compound, symmetry, functional, result
CaLaRh₂Al₄ intermetallic, "Amm2, #38", r2SCAN, elastic stiffness constant C44 31.2 GPa; elastic stiffness constant C55 40.5 GPa; elastic stiffness constant C66 71.1 GPa
ordered Na₂AuAs₀.₅P₀.₅, "Amm2, #38", r2SCAN, n(Au 5d) per atom summed over filled states 9.7; normalized first moment of the occupied Au 5d projected density of states about the VBM -4.28 eV; n(As 4s) per atom summed over filled states 1.7; normalized first moment of the occupied As 4s projected density of states about the VBM -10.28 eV; n(As 4p) per atom summed over filled states 4.4; normalized first moment of the occupied As 4p projected density of states about the VBM -1.91 eV